At the DD-PBE0 on HSE06 geometries level, aluminum-site tungsten in AlN (charge -1, spin 2, about Cs symmetry, nucleus: N with 3 Al at 1.83 to 1.86 Å and 1 W at 2.16 Å, 2.16 Å from the atom with the most spin, mean of 2 alike) (remark: sensitive to the k-mesh; the sign means little, as η is near 1) shows a ¹⁴N quadrupole coupling constant e²qQ/h of -0.35 MHz. At the DD-PBE0 on HSE06 geometries level, a complex of silicon-site titanium and silicon-site carbon in β-Si3N4 (P6_3/m, hexagonal) (charge -1, spin 1/2, about Cs symmetry, nucleus: N with 1 C at 1.34 Å, 1 Si at 1.71 Å and 1 Ti at 1.99 Å, 1.99 Å from the atom with the most spin) (remark: the sign means little, as η is near 1) shows a ¹⁴N quadrupole coupling constant e²qQ/h of 3.24 MHz. According to r²SCAN on HSE06 geometries, a complex of boron-site magnesium and boron-site magnesium in c-BN (charge 0, spin 1, about C2v symmetry, nucleus: N with 4 B at 1.54 to 1.58 Å, 2.38 Å from the atom with the most spin, mean of 4 alike) (remark: probably depends on the cell's size) has a ¹⁴N quadrupole coupling constant e²qQ/h of 0.41 MHz and a net unpaired spin inside the atomic Voronoi polyhedron of 0.038 electrons. At the r²SCAN on HSE06 geometries level, a complex of gallium-site calcium and gallium-site boron in GaN (charge 0, spin 1/2, about Cs symmetry, nucleus: N with 4 Ga at 1.94 to 1.95 Å, 2.99 Å from the atom with the most spin, mean of 2 alike) (remark: the sign means little, as η is near 1) shows a ¹⁴N quadrupole coupling constant e²qQ/h of -0.12 MHz.